{"compound": "gallium tantalate (GaTaO4)", "space_group": "C2/m, No. 12", "method": "DFT (r2SCAN)", "remark": "doubtful", "conduction-band effective mass [m₀]": 1.51}
{"compound": "TaLiTe2", "space_group": "P63/mmc, No. 194", "method": "MN12-SX", "calculated smallest direct gap [eV]": 1.309}
{"compound": "Au8Zn2Al", "space_group": "C2/m", "system": "-1% biaxial strain in the (100) plane", "method": "DFT (PBEsol)", "density of states within about 0.4 eV of the Fermi energy [states/eV per atom]": 0.271, "strain energy per atom [meV per atom]": 0.969, "mean in-plane stress (negative in compression) [GPa]": -0.913}
{"compound": "Bi10NbZrLa6", "space_group": "P-31m, No. 162", "method": "PET-OMAD-S (machine-learned potential)", "V/N [Å^3/atom]": 29.1}